At the DFT-r2SCAN level, Sc8NSe4S3 in R-3m, #166 shows a hyperbolic bandwidth of 0.00 eV and an interband ε_2 averaged over 800–2500 nm of 23.
At the r²SCAN+rVV10 level, HgIF in P21/m, #11 shows an effective mass of holes in the b direction of 0.33 m_e, a hole eff. mass (12° from a) of 1.1 m_e and a hole mass 12° off the ab-plane normal of 3.0 m_e.
According to DFT-r2SCAN, MnCu2Zn in Fm-3m, #225 has a mean Bader basin volume V_Bader of Mn of 11.6 Å^3, a mean Bader basin volume V_Bader of Cu of 13.4 Å^3 and a mean Bader basin volume V_Bader of Zn of 12.6 Å^3.
At the DFT-r2SCAN level, hcp ruthenium shows a bare conduction-electron plasma energy E_p of 8.99 eV, a minimum unscreened plasma energy over polarizations of 8.63 eV, a position of the lowest plasmon resonance of 10.46 eV, a solar absorptance of an opaque sample of 28 %, a T_lum (film thickness 10 nm) of 5 % and a hyperbolic bandwidth of 0.00 eV.
At the DFT-r2SCAN level, Fe2TaSi in Cmcm, #63 shows a ρλ along the worst axis of 28.9 ×10⁻¹⁶ Ω m².
At the r²SCAN+rVV10 level, Fr2RhO3 in Cmcm, #63 shows a Curie-Weiss temperature θ_CW of -5.2 K.
According to DFT-r2SCAN, Zr2CP in R-3m, #166 has an imaginary part of the interband dielectric function at 3 eV of 14 and an imaginary part of the interband dielectric function at 5 eV of 9.5.
According to DFT-r2SCAN, Ho-211 (BaHo2CuO5) has a B/G of 1.85, a P-wave velocity V_P of 5.33 km s⁻¹, a sound velocity v_T (shear mode) of 2.99 km s⁻¹, a Debye velocity of 3.32 km s⁻¹, a Debye characteristic temperature of 416 K and a theoretical minimum κ_L of 1.1 W/m-K.
According to DFT-r2SCAN, RaAm(CO3)2F in R-3m, #166 has an Am 6d orbital occupancy per atom of 1.1, a centroid of the occupied Am 6d PDOS (E_VBM = 0) of -5.46 eV, an Am 5f orbital occupancy per atom of 6.2, a centroid of the occupied Am 5f PDOS (E_VBM = 0) of -0.60 eV, a C 2p orbital occupancy per atom of 1.4 and a centroid of the occupied C 2p PDOS (E_VBM = 0) of -7.33 eV.
According to DFT-r2SCAN, MoIr2 in Cmcm, #63 has an atomic volume of 14.5 Å³ per atom.
At the r²SCAN+U level, ordered Ba0.5Sr0.5CuO2 in P4/mmm, #123 shows a formation energy relative to the convex hull of 37 meV/atom and a ρ_calc of 6.11 g/cm^3.
According to DFT-r2SCAN, Sr2Au4Ga3Si in P-4m2, #115 has a hyperbolic bandwidth of 0.00 eV and an interband ε_2 averaged over 800–2500 nm of 40.
According to r²SCAN+rVV10 shifted to the HSE06 gap, Al(SeH)Se in Pma2, #28 has a refractive index n_a at 589 nm of 2.28, a refractive index n_b at 589 nm of 2.33 and a refractive index n_c at 589 nm of 2.41.
At the r²SCAN+rVV10 level, Tl2CaThTe4 in P2/m, #10 shows a VB1–VB2 splitting of 0.76 eV.
According to r²SCAN+rVV10, RaGdAgSe3 in Cmcm, #63 has a closest Ag–Se contact distance of 2.62 Å, a closest Gd–Se contact distance of 2.90 Å and a closest Ra–Se contact distance of 3.31 Å.
At the DFT-r2SCAN level, Sc3Cu2Al7 in R-3m, #166 shows a CIELAB lightness of 81, a CIE 1976 a* coordinate of 1, a CIELAB b* of 0.00 and a colour coordinate C* (CIELAB) of 1.
At the DFT-HSE06 level, ordered Ba0.5Sr0.5Te in P4/mmm, #123 shows a computed minimum direct band gap of 2.35 eV, a computed fundamental gap including spin–orbit effects of 2.05 eV and a computed direct band gap with SOC of 2.05 eV.
According to DFT-r2SCAN, Co2RhTe6 in C2/m has an absorption cross section per particle volume (C_abs/V) for a small sphere immersed in water, 400 to 700 nm of 11 μm²/μm³ and an absorption cross section per particle volume (C_abs/V) for a small sphere immersed in water, 700 to 1350 nm of 3.3 μm²/μm³.
According to DFT-r2SCAN, La4Sn2P in C2/m, #12 has a net spin magnetisation including spin-orbit coupling of 1.58 μB per formula unit.
According to DFT-r2SCAN, CaMg3Zn8 in R3m, #160 has an ω_p of 5.44 eV, a Fermi-surface rms average of v_F of 8.66 ×10⁵ m/s, a figure of merit ρ_0λ of 15.3 ×10⁻¹⁶ Ω m², a ħω_p,min of 5.35 eV, a ħω_p (max) of 5.62 eV and a ρλ product along the best axis of 14.4 ×10⁻¹⁶ Ω m².
At the r²SCAN+U+rVV10 level, Tl3SrMn2Cl9 in P-3m1, #164 shows a Mn NQCC (absolute value) of 4.02 MHz and a max. NQR freq. (Mn) of 1.21 MHz.
At the r²SCAN+U level, Na2InCrO4 in P2/m shows an electron effective mass for density of states calculations of 0.41 m_e, a 300 K effective density of conduction-band states N_C of 6.6e+18 cm^-3, a gap to the next-higher conduction band in the same spin channel of 0.18 eV, a valence-band hole effective mass of 9.4 m_e, a density-of-states mass m_d* for holes of 13 m_e and an effective density of states in the valence band at 300 K of 1.2e+21 cm^-3.
At the r²SCAN shifted to the HSE06 gap level, CsBi(SO4)2 in R-3, #148 shows a n(0) of 1.70, an ε_∞ of 2.89, a refractive index at 589 nm of 1.73, a static electronic birefringence of 0.012, an optical birefringence at 589 nm of 0.013 and an Abbe no. of 42.
According to DFT-r2SCAN, Zr5SnGe2 in I4/mcm, #140 has a C11 of 234 GPa, a C12 of 69.6 GPa, a C13 of 81.6 GPa, a C33 of 174 GPa, a C44 of 72.6 GPa and a C66 of 75.2 GPa.
According to r²SCAN+rVV10, MgMo6Te6 in C2/m has a first-neighbor distance r(Mo–Mo) of 2.63 Å, a closest Mo–Te contact distance of 2.79 Å and a closest Mg–Te contact distance of 2.84 Å.
At the DFT-r2SCAN level, KNi2Se3 in R-3m shows an EFG tensor eigenvalue V_zz for K of -1.17 ×10²¹ V/m², a K-site field-gradient asymmetry parameter of 0.00, a K NQCC (absolute value) of 1.71 MHz, a max. NQR freq. (K) of 0.854 MHz, an EFG tensor eigenvalue V_zz for Se of -7.57 ×10²¹ V/m² and a Se-site field-gradient asymmetry parameter of 0.54.
According to DFT-r2SCAN, TbHg in Pm-3m, #221 has a real part of the dielectric function at 633 nm of 2.1 and an imaginary part of the relative permittivity at 633 nm of 16.
According to r²SCAN+rVV10 shifted to the HSE06 gap, C12H24Br2FeN24O6 in P-1 has a n(0) of 1.90, an ε_∞ of 3.61, a refractive index at 589 nm of 1.93, a static electronic birefringence of 0.506, an optical birefringence at 589 nm of 0.645 and a direct absorption edge (α = 1 μm⁻¹) of 1.91 eV.
According to DFT-r2SCAN, FeRh4ZnGa2 in P4/mmm, #123 has an interband ε_2 averaged over 800–2500 nm of 22.
At the DFT-r2SCAN level, Ba3Ga3Si2 in Cmcm shows an interband ε_2 averaged over 800–2500 nm of 19.
According to DFT-r2SCAN, Y5MgZn6 in Immm has an EFG tensor eigenvalue V_zz for Mg of -0.40 ×10²¹ V/m², a Mg-site field-gradient asymmetry parameter of 0.49, a Mg NQCC (absolute value) of 1.91 MHz and a max. NQR freq. (Mg) of 0.548 MHz.
At the DFT-r2SCAN level, NiAsSe in Pca21, #29 shows an average Bader charge of Ni of 0.28 e, an average Bader charge of As of 0.09 e and an average Bader charge of Se of -0.38 e.